Simulation summary

At the r²SCAN level, YMnSe₃ [Pnma, no. 62] shows a normalized volume derivative of the magnetic moment, (V/M)(dM/dV) of 0.44 and a modulus of hydrostatic compression of 72.4 GPa.